Computed values

## Si dangling bond (backed by two Si and one O) near the interface of SiO2 on Si(001) (model 3), 0.7 Å into the Si from interface 2, total charge 0, reaction: Si• + H2O → Si-OH + H
RPBE results
remark: one path at one site in one model; the released atom ends up bonded, not free; an end point may not be fully relaxed; not checked against measurements
initial-state energy, E$_{IS}$, with the lone neutral dangling bond and H$_{2}$O in the gas phase as the energy zero: 1.56 eV
energy of the transition state with respect to the neutral dangling bond plus free H$_{2}$O: 1.60 eV

## Si dangling bond (three Si back-bonds) near the interface of SiO$_{2}$ on Si$_{0.75}$Ge$_{0.25}$(001) coherently strained to Si, 0.8 Å into the Si0.75Ge0.25 from interface 2, total charge 0, reaction: Si• + H2O → Si-OH + H
LC-ωPBE results
remark: one path at one site in one model; the bonds that change differ from those named; the released atom ends up bonded, not free; the reactants have a lower arrangement; not checked against measurements
initial-state energy, E$_{IS}$, with the lone neutral dangling bond and H$_{2}$O in the gas phase as the energy zero: 0.36 eV

## a Si dangling bond (backed by two Si and one O) near the interface of Al2O3 on Si(001), 0.6 Å into the Si from interface 1, the upper (001) face of Si against Al2O3, total charge 0, reaction: Si• + H2O → Si-OH + H
r²SCAN+rVV10 results
remark: one path at one site in one model; the released atom ends up bonded, not free; an end point may not be fully relaxed; the path dips below its start; not checked against measurements
initial-state energy, E$_{IS}$, with the lone neutral dangling bond and H$_{2}$O in the gas phase as the energy zero: -0.40 eV

## a Si dangling bond (backed by three Si) near the interface of HfO2 on Si(001), 0.6 Å into the Si from interface 1, the upper (001) face of Si against HfO2, total charge 0, reaction: Si• + H2O → Si-OH + H
RPBE results
remark: one path at one site in one model; the released atom ends up bonded, not free; an end point may not be fully relaxed; not checked against measurements
initial-state energy, E$_{IS}$, with the lone neutral dangling bond and H$_{2}$O in the gas phase as the energy zero: 0.67 eV
final-state energy on the reaction path, measured from the unreacted neutral dangling bond and isolated H$_{2}$O: 0.74 eV

## a Ga dangling bond (backed by two As and one O) near the interface of Al2O3 on Ga-terminated GaAs(001), 0.8 Å into the GaAs from interface 1, the upper cation-terminated (001) face of GaAs against Al2O3, total charge 0, reaction: Ga• + H2O → Ga-OH + H
r²SCAN+rVV10 results
remark: one path at one site in one model; the released atom ends up bonded, not free; an end point may not be fully relaxed; the path dips below its start; not checked against measurements
initial-state energy, E$_{IS}$, with the lone neutral dangling bond and H$_{2}$O in the gas phase as the energy zero: -0.61 eV